Ba6Pd2N (P21/c) by DFT (r2SCAN) → transport spin polarization -1 %
monoclinic AgBa₄Ge (C2/c, No. 15) by DFT (r2SCAN) → transport spin polarization 9 %